First-principles data

crystal & symmetry & theory & energy of formation [eV/atom] & measured \\
\hline
Cs$_{2}$Pt$_{3}$ & R$\bar{3}$m, #166 & DFT (r2SCAN) & -0.09 & - \\
CsK$_{2}$Sc$_{9}$Te$_{12}$ & P$\bar{3}$m1, #164 & r2SCAN+rVV10 & -1.43 & - \\
ScInAl$_{2}$O$_{6}$ & P2/m, #10 & DFT (r2SCAN) & -3.06 & - \\
GdAs23Te12Se24 & Cm & r2SCAN+rVV10 & -0.16 & - \\
Lu7NiPt16Cu8 & I4/mmm & DFT (r2SCAN) & -0.83 & - \\
NiPtGe$_{2}$ & Pmn2$_{1}$, #31 & DFT (r2SCAN) & -0.35 & - \\
BaLa$_{6}$O$_{4}$(PO$_{4}$)$_{4}$ & P$\bar{1}$, #2 & hybrid DFT (HSE06) & -3.23 & - \\
NaZr3O2N2 & R-3m & DFT-PBEsol & -2.28 & - \\
SrMg$_{3}$Be$_{4}$Si$_{8}$P$_{16}$ & P$\bar{4}$, #81 & LAK & -0.39 & - \\
Ir2HfIn & Fm-3m & DFT-PBEsol & -0.55 & - \\
Sc$_{2}$TiN$_{3}$ & C2/m, #12 & DFT (r2SCAN) & -2.10 & - \\
NiSi & Cmcm, #63 & DFT (r2SCAN) & -0.25 & NiSi (Pnma): formation enthalpy -89.6 kJ/mol, or -0.464 eV/atom (298 K) \\
InBO$_{3}$ & C2/c, #15 & DFT (r2SCAN) & -2.17 & - \\
K$_{2}$CuV$_{2}$O$_{8}$ & P2$_{1}$2$_{1}$2, #18 & r2SCAN+U & -1.86 & - \\
Zr3Ta2N6 & P-3m1 & DFT (r2SCAN) & -1.50 & - \\
YCuOTe & P4/nmm, #129 & DFT (r2SCAN) & -2.02 & - \\